At the harmonic transition-state theory on rev-vdW-DF2 level, *SiF$_{3}$ → *SiF$_{2}$ + *F on Mo$_{5}$Si$_{3}$(110) (Si-terminated) (remark: this method missed its lab check on barriers) shows a decadic logarithm of the forward rate coefficient in s⁻¹ at 200 °C of 6.8, a decadic logarithm of the forward rate coefficient in s⁻¹ at 300 °C of 7.9, a decadic logarithm of the forward rate coefficient in s⁻¹ at 400 °C of 8.6 and a log10 of the site-normalized backward rate constant in s⁻¹ at unit coverages, 300 °C of 9.3.